Computed values

PBEsol run on OH-terminated α-cristobalite SiO2(101) with 4.9 single Si-OH groups per nm², band of the O-H stretch of OH bonded to Si (2 modes per cell) at the reacting site after the step O-SiMe3* + WF6 → O-WF5* + SiMe3F (earlier: SiMe3(NMe2) binds at O-H and loses NMe2 as HNMe2), in-plane cell area of 1.6 nm² (remark: the product may have lower forms) finished: mean length of the stretching bonds = 0.972 Å